First-principles data

| Compound | Symmetry | Functional | Remark | Result |
|---|---|---|---|---|
| As$_{4}$Ga$_{2}$In$_{3}$Sb | R3m, rhombohedral | PET-OMAD-S (machine-learned potential) | - | enthalpy of formation -0.17 eV per atom |
| As$_{6}$CdGe$_{3}$MgZn | P1, triclinic | HSE12s | - | mean atomic volume 24.2 Å³/atom |
| AlNbO4 | F-43m | optB88-vdW | - | effective mass of electrons 2.29 mₑ |
| AuMg$_{2}$Sn | P4/mmm, tetragonal | PBEsol | doubtful | DOS within ~0.2 eV of E$_{F}$ 0.321 states/eV per atom |
| Sr$_{2}$NF (strontium nitride fluoride) | Fd-3m, cubic | PET-MAD-S 1.6 (machine-learned potential) | - | incompressibility 60 GPa |
| C$_{5}$Si$_{3}$Zr$_{2}$ | Imm2, orthorhombic | PBEsol | - | Debye temperature from elastic constants 726.0 K |
| BiNb$_{2}$Ta$_{3}$ | Cmmm, orthorhombic | r2SCAN | - | average bond length from Ta to its 8 closest atoms 2.917 Å |
| O$_{6}$OsSr$_{2}$ | P-3, trigonal | r2SCAN | - | static dielectric constant 25.5 |
| InOTi$_{2}$ | P6$_{3}$/mmc, hexagonal | r2SCAN | - | DOS within ~0.2 eV of E$_{F}$ 0.694 states/eV per atom |
| ordered Cd$_{0.75}$Zn$_{0.25}$Se | P-4m2, tetragonal | Stillinger-Weber (force field) | without LO-TO splitting | ω$_{max}$(Γ) 306 cm^-1 |
| Th4N4I3Br | I4mm | PBEsol | - | effective mass of electrons 0.73 mₑ |
| Cu$_{2}$ScTe$_{4}$Y | P2/m, monoclinic | PET-OMat-S (machine-learned potential) | - | frequency of the lowest Γ-point optical mode (negative values denote imaginary frequencies) 37.35 cm^-1 |